Formula, System, Method, Remark, Result
"amorphous Si₄₀C₄₄H₆₀ (SiC:H, [H] = 42 at.%)", "reaction Si-Si + H2O → Si-OH + H-Si of one molecule with one Si-Si bond, at one 2.49 Å bond picked for a low product, with the attacked Si bonded to 1 H, 2 C and 1 Si, and the leaving Si to 3 C and 1 Si at angles of 98°, 107° and 135° to the bond, before the molecule comes", r2SCAN+rVV10, the glass is a bond-switching model, net Bader charge of the silicon atom under attack 2.13 e; Bader effective charge of the departing Si atom 1.84 e
"hydrogenated amorphous silicon, with 10% H (modelled as H12Si108)", "reaction Si-H + H2 → Si-H + H2 of one molecule with one Si-H bond, at one 1.5 Å bond picked for a low product, with the attacked Si bonded to 1 H and 3 Si, and the leaving H to 1 Si, before the molecule comes", r2SCAN+rVV10, a learned potential made the glass, net Bader charge of the silicon atom under attack 0.57 e; Bader effective charge of the departing H atom -0.63 e
a-SiCN:H with 39 at.% H (modeled as Si₃₆N₂₂C₂₈H₅₄), "reaction Si-H + H2O → Si-OH + H2 of one molecule with one Si-H bond, at one 1.49 Å bond picked for a low transition state, with the attacked Si bonded to 1 H, 2 N and 1 C, and the leaving H to 1 Si, with the molecule beside it, before it reacts", r2SCAN+rVV10, the glass is a bond-switching model, net Bader charge of the silicon atom under attack 2.89 e; Bader effective charge of the departing H atom -0.68 e; Bader charge of the molecule-derived O -1.23 e; AIM charge on the hydrogen atom being transferred 0.61 e
methylated silica glass (SiCOH) with three Si atoms for every two methyl groups (simulation cell Si₂₇C₁₈O₄₅H₅₄), "reaction Si-CH3 + HF → Si-F + CH4 of one molecule with one Si-CH3 bond, at one 1.84 Å bond picked for a low product, with the attacked Si bonded to 3 O and 1 C, and the leaving C to 3 H and 1 Si at angles of 107°, 112° and 113° to the bond, before the molecule comes", r2SCAN+rVV10, the glass is a bond-switching model, net Bader charge of the silicon atom under attack 3.15 e; Bader effective charge of the departing C atom -0.76 e
amorphous-phase Si₄O₅N₂, "reaction Si-O + HF → Si-F + H-O of one molecule with one Si-O bond, at one 1.64 Å bond picked for a low transition state, with the attacked Si bonded to 3 O and 1 N, and the leaving O to 2 Si at an angle of 94° to the bond, in the product", r2SCAN+rVV10, a learned potential made the glass, net Bader charge of the silicon atom under attack 3.23 e; Bader effective charge of the departing O atom -1.48 e; Bader charge of the molecule-derived F -0.86 e; AIM charge on the hydrogen atom being transferred 0.66 e
amorphous SiO2 of low density, "reaction Si-O + H2O → Si-OH + H-O of one molecule with one Si-O bond, at one 1.63 Å bond picked for a low transition state and for a low product, with the attacked Si bonded to 4 O, and the leaving O to 2 Si at an angle of 160° to the bond, with the molecule beside it, before it reacts", r2SCAN+rVV10, the glass is a bond-switching model, net Bader charge of the silicon atom under attack 3.26 e; Bader effective charge of the departing O atom -1.63 e; Bader charge of the molecule-derived O -1.29 e; AIM charge on the hydrogen atom being transferred 0.65 e
H-free amorphous silicon oxycarbide with 9 at.% C (Si₄₂C₁₀O₆₄ model), "reaction Si-O + HCl → Si-Cl + H-O of one molecule with one Si-O bond, at one 1.65 Å bond picked for a low transition state, with the attacked Si bonded to 3 O and 1 C, and the leaving O to 2 Si at an angle of 92° to the bond, in the product", r2SCAN+rVV10, the glass is a bond-switching model, net Bader charge of the silicon atom under attack 3.04 e; Bader effective charge of the departing O atom -1.45 e; Bader charge of the molecule-derived Cl -0.73 e; AIM charge on the hydrogen atom being transferred 0.65 e
a-SiN:H with 20 at.% H (Si₄₄N₆₂H₂₆ model), "reaction Si-H + H2S → Si-SH + H2 of one molecule with one Si-H bond, at one 1.48 Å bond picked for a low product, with the attacked Si bonded to 1 H and 3 N, and the leaving H to 1 Si, with the molecule beside it, before it reacts", r2SCAN+rVV10, the glass is a bond-switching model, net Bader charge of the silicon atom under attack 2.95 e; Bader effective charge of the departing H atom -0.67 e; Bader charge of the molecule-derived S 0.02 e; AIM charge on the hydrogen atom being transferred -0.01 e
amorphous-phase Si₂N₂O, "reaction Si-N + HBr → Si-Br + H-N of one molecule with one Si-N bond, at one 1.73 Å bond picked for a low transition state, with the attacked Si bonded to 1 O and 3 N, and the leaving N to 3 Si at angles of 93° and 156° to the bond, before the molecule comes", r2SCAN+rVV10, a learned potential made the glass, net Bader charge of the silicon atom under attack 3.10 e; Bader effective charge of the departing N atom -2.31 e
organosilicate glass (SiCOH) with CH2 as a quarter of its bridges (modelled as Si32C16O48H32), "reaction Si-C + HCl → Si-Cl + H-C of one molecule with one Si-C bond, at one 1.9 Å bond picked for a low product, with the attacked Si bonded to 1 O and 3 C, and the leaving C to 2 H and 2 Si at angles of 108°, 109° and 117° to the bond, in the product", r2SCAN+rVV10, the glass is a bond-switching model, net Bader charge of the silicon atom under attack 2.96 e; Bader effective charge of the departing C atom -0.76 e; Bader charge of the molecule-derived Cl -0.76 e; AIM charge on the hydrogen atom being transferred 0.02 e
amorphous SiOₓ with x = 1.5 (modelled as Si44O66), "reaction Si-O + HF → Si-F + H-O of one molecule with one Si-O bond, at one 1.65 Å bond picked for a low product, with the attacked Si bonded to 2 O and 2 Si, and the leaving O to 2 Si at an angle of 153° to the bond, with the molecule beside it, before it reacts", r2SCAN+rVV10, the glass is a bond-switching model, net Bader charge of the silicon atom under attack 1.65 e; Bader effective charge of the departing O atom -1.64 e; Bader charge of the molecule-derived F -0.80 e; AIM charge on the hydrogen atom being transferred 0.76 e
amorphous SiO₂ with one OH group per six Si atoms (Si₃₆O₇₅H₆ model), "reaction Si-O + H2O → Si-OH + H-O of one molecule with one Si-O bond, at one 1.64 Å bond picked for a low transition state, with the attacked Si bonded to 4 O, and the leaving O to 2 Si at an angle of 120° to the bond, before the molecule comes", r2SCAN+rVV10, the glass is a bond-switching model, net Bader charge of the silicon atom under attack 3.26 e; Bader effective charge of the departing O atom -1.62 e
amorphous SiOCN containing 11 atomic percent hydrogen (modeled as Si₄₀O₄₀N₁₈C₁₀H₁₄), "reaction Si-C + NH3 → Si-NH2 + H-C of one molecule with one Si-C bond, at one 1.88 Å bond picked as typical, with the attacked Si bonded to 2 O, 1 N and 1 C, and the leaving C to 2 H and 2 Si at angles of 106°, 106° and 129° to the bond, before the molecule comes", r2SCAN+rVV10, the glass is a bond-switching model, net Bader charge of the silicon atom under attack 3.11 e; Bader effective charge of the departing C atom -1.49 e